DFT results

Compound	Symmetry	System	Functional	Remark	Result
indium gallium oxide (amorphous, 1 In per 5 Ga)	-	Ga atom (bonded to 4 O; 3.96 Å from the defect) at an O vacancy (charge +2; the missing O was bonded to 3 Ga; nearest metals Ga at 2.1 Å, Ga at 2.3 Å, Ga at 2.7 Å, Ga at 2.7 Å and Ga at 3.8 Å)	r2SCAN meta-GGA	not checked against measurements; a learned potential made the glass; without the cell's charged background, about 0.2 eV higher per unit of positive charge; with the core hole its sign may differ	Ga 1s binding energy shift in the initial-state approximation, relative to the Ga mean in the pristine film 0.47 eV; Ga 1s binding energy shift in the initial-state approximation, relative to the same atom without the defect 0.34 eV
monoclinic HfO2	P21/c	Sr on Hf's site next to a vacancy of O, on the O site with 3 Hf neighbours at a mean 2.08 Å, net spin 0 μB at charge 0 and 1 μB at charge -1	HISS	from an extrapolated curve; such barriers missed their lab check, and real ones can be far lower	classical electron capture barrier at charge 0 from the configuration coordinate diagram 0.00 eV
amorphous In-Ga oxide (In:Ga = 3:1)	-	O atom (bonded to 3 In; 3.75 Å from the defect) at an O vacancy (charge +2; the missing O was bonded to 3 In and 1 Ga; nearest metals Ga at 2.0 Å, In at 2.3 Å, In at 2.7 Å, In at 2.8 Å and In at 3.1 Å)	HSE06 on r²SCAN geometries	such values missed their lab check; a learned potential made the glass	¹⁷O C_Q 4.53 MHz
6-atom Zn cluster on θ-TaN(0001) terminated by one monolayer of NH in the next N positions	-	lowest-lying isomer found, unreacted with the support	DFT (PBEsol)	the same calculation in r2SCAN+rVV10 missed its lab check; a larger cell may hold a lower, longer shape; an idealized termination	detachment energy of one atom to an isolated adatom 1.08 eV
aq. reaction producing HCl + Si(OH)(SiH$_3$)$_2$(OSiH$_3$) from HOCl + SiH(SiH$_3$)$_2$(OSiH$_3$)	-	undissociated solutes at 1 mol L⁻¹ in pure water, no explicit solvent molecules	ωB97M-V/SMD//B3LYP-D4	checked against only a few measurements	ΔG at 25 °C -346.2 kJ/mol; electronic reaction energy -353.6 kJ/mol
polar orthorhombic (Pca21) HfO$_2$ with Lu on 6.25% of the cation sites and compensating vacancies on 1.56% of the O sites	-	biaxially strained (-2%) (001) film, single Hf$_{30}$Lu$_2$O$_{63}$ SQS, coherent polarization reversal by exchange of the polar and nonpolar spacer layers	r2SCAN meta-GGA	not checked against measurements	ΔE$_{sw}$ (switching barrier) 71.9 meV per formula unit; relative energy of the reversed state (initial state = 0, dopants not redistributed) 19.1 meV per formula unit; ½ΔP on switching, c-axis component 54.0 μC/cm²
Si (silicon)	-	complex formed by a substitutional indium impurity and a substitutional tellurium impurity, most stable geometry for each charge state	r2SCAN meta-GGA	-	(0/+1) thermodynamic transition level above the valence band edge 0.72 eV; linear pressure coefficient of ε(+1/0) − E$_{VBM}$ -10 meV/GPa; d[E$_C$ − ε(+1/0)]/dP -8 meV/GPa
InP (indium phosphide)	-	platinum-for-indium substitution, most stable geometry for each charge state	HSE06 hybrid DFT	the spin is unsure	relaxation volume at charge -1, Fermi level at the top of the valence band -14.1 Å^3; ΔV$_{rel}$ (q = -1, E$_F$ = E$_C$) -28.3 Å^3; minimum dE_f/dε over defect orientations for biaxial tensile strain in the (001) plane, q = -1, E$_F$ at the VBM 17 meV/%; maximum dE_f/dε over defect orientations for biaxial tensile strain in the (001) plane, q = -1, E$_F$ at the VBM 76 meV/%; lowest slope of formation energy vs. tensile strain among defect orientations, uniaxial stress along [110], charge -1, Fermi level at the valence band maximum -25 meV/%; max ∂E$_{form}$/∂ε for [110] uniaxial stress, tension positive, maximum taken over orientations, charge state q = -1, ε$_F$ = VBM 42 meV/%